Crystal & Symmetry & Case & Functional & r²SCAN ΔE$_{ads}$(H) [eV] \\
\hline
Y$_2$Zr$_3$C$_2$N$_3$(0 0 1) & I4/mmm, No. 139 & slab: large & r2SCAN & 0.17 \\
V$_{18}$Te$_{17}$ (vanadium telluride) & P$\bar{6}$m2, No. 187 & (11$\bar{2}$0) surface plane, slab: large & r2SCAN & -1.03 \\